First-principles data

r2SCAN+rVV10 predicts that initially clean Ru(10-10) after adsorption of 17.4 F atoms per nm² (cell area 0.92 nm²) (remark: a rebuilt layer, which a real surface needn't reach; from a provisional projection; its electronic state is in doubt; r2SCAN+rVV10's magnetism here may be an artefact) has a mean ICOHP per F-Ru bond, added F with 2 Ru neighbors of -2.30 eV and a mean ICOBI per F–Ru bond, added F with 2 Ru neighbours of 0.27.